## orthorhombic manganese aluminum [#62]
DFT-r2SCAN results
bulk modulus: 98 GPa

## hexagonal Pt2NiY [#194]
DFT-r2SCAN results
shear modulus: 46 GPa
Young's modulus: 124 GPa

## tetragonal InAcLi2Se4 [#121]
a fit to the RPA's screening (on r2SCAN's bands) results
inverse range of the screening: 1.19 Å⁻¹

## monoclinic Be4Zn3O7 [#4]
an optimally tuned hybrid (PBE-based, with a spin-orbit correction) results
theoretical excess of the least direct gap over the band gap, by the optimally tuned hybrid: 0.00 eV

## α-WLa2O6
DFT-HSE06 results
theoretical least direct gap: 4.41 eV
theoretical band gap with spin-orbit coupling: 4.37 eV
density: 6.86 g/cm³
energy above competing phases: 7 meV/atom

## orthorhombic BiSeS [#36]
vdW-DF-cx results
formation energy: -0.3 eV/atom

## Ba4Sr12LaSbS16 [P-1]
r2SCAN+rVV10 results
density: 3.99 g/cm³
energy above competing phases: 34 meV/atom
cohesive energy: 4.99 eV/atom

## hexagonal Sc3O [#193]
DFT-r2SCAN results
formation energy: -1.6 eV/atom

## tetragonal Ni2LaSi2 [#139]
DFT-r2SCAN results
mean energy of a set of vacancies: 1.70 eV

## Tb2Hf2O7 [Ama2]
DFT-HSE06 results
volume: 13 Å³/atom

## PdIn7V7O28(SO4) [P1]
r2SCANh results
volume: 13 Å³/atom

## tetragonal Ni5Li2H3 [#139]
DFT-r2SCAN results
net magnetic moment: 0.0 μB/atom